Calculated properties

| formula | system | functional | remark | result |
|---|---|---|---|---|
| bare TiN(100) | reaction C4H10N* → C4H9N + H* at a full inhibitor layer of butylamine (bound by BuNH2 → C4H10N* + ½ H2; 5.6 per nm²), 1.78 nm² cell | optB88-vdW//r²SCAN+rVV10 | r2SCAN+rVV10 missed its lab check on layers' densities and losses | activation energy 1.11 eV; ΔE_rxn to the adsorbed products 1.07 eV; reaction energy to the separated products 2.46 eV; E_des of the gaseous product 1.40 eV |
| amorphous HfO2 with 6.7 OH per 100 Å² of surface | reaction [C6H6N]* + LaCp3 → C5H5* + [C6H6N]La(C5H5)2 (LaCp3 = tris(cyclopentadienyl)lanthanum) at a full inhibitor layer of aniline (bound by aniline + OH* → C6H6N* + H2O; 4.2 per nm²), simulation cell cross-section 1.19 nm² | optB88-vdW//r²SCAN+rVV10 | not checked against measurements; one patch of a glass that a learned potential made | energy change of reaction from isolated reactants to adsorbed products 0.17 eV; reaction energy from the separated reactants to the separated products 1.86 eV |